With N12, we obtain for the Ga_In defect (site 1 of 2) in Pd12In3Sn (P4/mmm) (on 1 of 6 sublattice sites) (remark: doubtful: it includes the strain energy of another functional's geometry) a substitution energy of -0.08 eV.
With HSE06 hybrid DFT, we obtain for MgCd8 (I4/mmm) a density of states within about 0.4 eV of the Fermi level of 0.327 states/eV per atom.
With HSE06 hybrid DFT, we obtain for Sc3Hf3MnSe2 (P-62m) a density of states within about 0.4 eV of the Fermi level of 0.739 states/eV per atom.
With HSE03, we obtain for the HfZr2NbN4(110) surface (P4/mmm) (film thickness 11.2 Å) a density of states within about 0.2 eV of the Fermi level of 0.294 states/eV per atom.
Calculations on the Se_Te defect in tellurium (Pm-3m) (on 1 of 64 sublattice sites) with r2SCAN meta-GGA yield a density of states within about 0.4 eV of the Fermi level of 0.570 states/eV per atom.
Calculations on monteponite (cadmium oxide) with r2SCAN meta-GGA yield a shear modulus (Hill average) of 53.66 GPa, a Young's modulus (Hill average) of 143.8 GPa, an elastic constant C11 of 226.0 GPa, an elastic constant C12 of 111.4 GPa, an elastic constant C44 of 51.36 GPa and a Poisson's ratio (Hill average) of 0.340.
With DFT (PBEsol), we obtain for a neutral Zr vacancy (15-fold site) in Zr3InN (Cmcm) (30-atom cell, from the pure elements) a formation energy of 3.45 eV.
With r2SCAN meta-GGA, we obtain for the Au_Ga defect in wurtzite gallium arsenide (P6_3mc) (on 1 of 18 sublattice sites) a calculated widest gap near the Fermi level of 0.573 eV and a calculated gap between filled and empty levels of 0.000 eV. When undoped GaAs (phase not stated) is measured, the band gap is 1.4 eV (cesiated surface).
Calculations on the InAl3P2As2(010) surface (Cm) (film thickness 8.0 Å) with r²SCAN+D3(BJ) yield an electron affinity of 4.07 eV.
Calculations on BaSrIrAl (Cm) with DFT-LDA yield a density of states within about 0.4 eV of the Fermi level of 0.767 states/eV per atom.
With DFT-LDA, we obtain for an ultrathin sheet of HfSn2S2Se4 an electron affinity of 5.81 eV.
Calculations on the SrCa4O5(010) surface (C2/m) (film thickness 6.8 Å) with DFT (PBEsol) yield an electron affinity of 1.31 eV.
Calculations on the TaCo2NiSi5(11-20) surface (P3m1) (film thickness 7.6 Å) with HSE06 hybrid DFT yield a work function of 4.81 eV.
With HSE06 hybrid DFT, we obtain for the Ti2Al3(110) surface (P4/m) (film thickness 13.3 Å) a calculated band gap of 0.00 eV.
Calculations on the V5Cr(100) surface (Cmmm) (film thickness 10.4 Å) with DFT (PBEsol) yield a work function of 4.88 eV.
With HSE06 hybrid DFT, we obtain for the (100) surface of Au2Ag8In (C2/m) (14.2 Å film) a density of states within about 0.2 eV of the Fermi level of 0.225 states/eV per atom.
Calculations on Zr3Al2O (P4_132) with DFT (PBEsol) yield a density of states within about 0.4 eV of the Fermi level of 0.509 states/eV per atom.
With HSEsol, we obtain for the Ag3InSn2(010) surface (Cmcm) (film thickness 4.3 Å) a calculated band gap of 0.00 eV.
Calculations on the Nb5SiAs2(101) surface (I4/mcm) (film thickness 11.4 Å) with optB88-vdW yield a work function of 4.31 eV.
Calculations on HfPtPdCu (I-4m2) with SOGGA yield a calculated band gap of 0.00 eV.
With r²SCAN+rVV10, we obtain for the CaFeCoC2(100) surface (I-4m2) (film thickness 10.2 Å) a density of states within about 0.2 eV of the Fermi level of 0.464 states/eV per atom.
With HISS, we obtain for the S_Cl defect in TlCoBiCl6 (P312) (on 1 of 18 sublattice sites) (remark: doubtful) a calculated widest gap near the Fermi level of 2.381 eV.
Calculations on the N_i^{×} defect in Y6Sb5Se (C2/m) (calculated in a cell of 36 atoms) with MS-PBEl yield a density of states within about 0.4 eV of the Fermi level of 0.190 states/eV per atom.
With r2SCAN meta-GGA, we obtain for MnGaSi (I4/mmm) a density of states within about 0.2 eV of the Fermi level of 0.458 states/eV per atom.